Simulation summary

Q: What does DD-RSH-CAM give for a W_Pb center in galena (PbS)?
A: The minimum W–S interatomic distance in charge state +4 is 2.38 Å, the magnitude of the W displacement from its lattice site for defect charge +4 is 0.01 Å, the minimum W–S interatomic distance in charge state +3 is 2.45 Å, the magnitude of the W displacement from its lattice site for defect charge +3 is 0.00 Å, the minimum W–S interatomic distance in charge state +2 is 2.48 Å and the magnitude of the W displacement from its lattice site for defect charge +2 is 0.04 Å.